| crystal | space group | system | theory | remark | result |
|---|---|---|---|---|---|
| 4H-SiC | - | Zr substituting for C, 4H structure, zirconium off-center at the quasicubic carbon site, in the +2 charge state | DFT (PBEsol) | from a small supercell, whose images affect the defect strongly | distance from Zr to Si (the 3rd nearest Si among the neighbors of Zr and of its starting site) 2.50 Å; stretching force constant between Zr and Si (the 3rd nearest Si among the neighbors of Zr and of its starting site) 11.2 eV/Å²; distance from Zr to C (the 2nd to 3rd nearest C among the neighbors of Zr and of its starting site) 2.57 Å; stretching force constant between Zr and C (the 2nd to 3rd nearest C among the neighbors of Zr and of its starting site) 2.3 eV/Å²; distance from Zr to Si (the 4th nearest Si among the neighbors of Zr and of its starting site) 2.65 Å; stretching force constant between Zr and Si (the 4th nearest Si among the neighbors of Zr and of its starting site) 6.7 eV/Å² |
| diamond cubic Si | Fd-3m | Zr on Si's site, neutral, Zr relaxed off the site | DFT (PBEsol) | from a small supercell, whose images affect the defect strongly | distance from Zr to Si (the 3 nearest Si among the neighbors of Zr and of its starting site) 2.54 Å; stretching force constant between Zr and Si (the 3 nearest Si among the neighbors of Zr and of its starting site) 8.9 eV/Å²; distance from Zr to Si (the 4th nearest Si among the neighbors of Zr and of its starting site) 2.88 Å; stretching force constant between Zr and Si (the 4th nearest Si among the neighbors of Zr and of its starting site) 2.7 eV/Å²; distance from Zr to Si (the 5th to 7th nearest Si among the neighbors of Zr and of its starting site) 3.05 Å; stretching force constant between Zr and Si (the 5th to 7th nearest Si among the neighbors of Zr and of its starting site) 1.3 eV/Å² |